| Formula | Space group | System | Functional | Result |
|---|---|---|---|---|
| AlBaCuSi2 | I-4m2, no. 119 | (100) surface plane, thickness t = 4.3 Å | DFT (r2SCAN) | calculated band gap Eg 0.00 eV |
| Ag3Cu2LiP2S8 | C2, no. 5 | - | PET-OMat-S+D3(BJ) (machine-learned potential) | formation energy -0.42 eV per atom |
| BaBiO6Rh | P312, no. 149 | (11-20) surface plane, thickness t = 10.8 Å | DFT (PBEsol) | surface energy γ 0.62 J/m^2 |
| Fe2B (iron hemiboride) | I4/mcm, no. 140 | Ga dopant on a B site, with 6.25% gallium | PBEsol+DMFT | largest persistent d-electron local moment in the paramagnet 0.932 μB; max. d-shell μ_inst 1.958 μB |